Simulation summary

compound; symmetry; case; functional; remark; result; lab value
Zn5SSe3Te; R3m; (11-20) surface, 6.0 Å film; GAM; -; ionization energy 5.6 eV; -
Rh₄Pt₅Zn intermetallic; P4/mmm; (101) face, 10.8 Å thick; DFT (PBEsol); -; electronic density of states near the Fermi level (within about 0.2 eV) 1.527 states/eV per atom; -
Ir₅Pd intermetallic; P3̄m1; (101̄0) face, 4.7 Å thick; DFT (PBEsol); -; surface energy 3.0 J/m2; -
Ba3W2O9; R-3c; -; hybrid DFT (HSE06); -; "computed largest energy gap near the Fermi level 5.028 eV; computed E_gap (HOMO-LUMO) 5.028 eV"; -
zinc tantalum oxide (ZnTa₂O₆); P4₂/mnm; S(O) center (site 1 of 2), x_S = 4.17%; hybrid DFT (HSE06); -; "computed largest energy gap near the Fermi level 3.437 eV; computed E_gap (HOMO-LUMO) 3.437 eV"; undoped ZnTa2O6 (Pbcn): band gap = 4.36 eV
IrCu₃Al₆ intermetallic; -; film, in (112̄0) orientation,, thickness of about 8 Å, with substitution of the outermost Al by Ga; DFT (r2SCAN); -; vacuum work function 4.7 eV; -
Ta₂VPd₉ intermetallic; P4/mmm; Pd(Ta)⁰ center, periodic cell with 24 atoms; vdW-DF2; not the ground state; "electronic density of states near the Fermi level (within about 0.4 eV) 0.595 states/eV per atom; spin polarization around the Fermi energy 44.80 %; total spin moment per cell 3.087 Bohr magnetons; highest spin magnetic moment among all atomic sites 1.762 Bohr magnetons"; -
tantalum vanadium germanide (Ta₄VGe₃); C2/c; Vac(Ge)⁰ center (next to 2 Ge and 8 Ta), 32 atoms per supercell, pure elements as reference; DFT (PBEsol); -; formation energy 1.8 eV; -
magnesium boride (MgB); R3̄m; Bᵢ⁰ center, periodic cell with 52 atoms; DFT-LDA; -; electronic density of states near the Fermi level (within about 0.4 eV) 0.233 states/eV per atom; -
cesium uranium oxide (Cs₂UO₄); I4/mmm; -; hybrid DFT (HSE06); -; computed band gap Eg 3.8 eV; -
CrSbSe (001) surface; P2₁3; 12.6 Å thick; DFT (PBEsol); -; net spin moment 1.0 Bohr magnetons per atom; -
Ti₂TaSn intermetallic; P4₂/mmc; V(Sn)⁰ center, 32 atoms per supercell, pure elements as reference; hybrid DFT (HSE06); doubtful: it includes the strain energy of another functional's geometry; formation energy 4.6 eV; -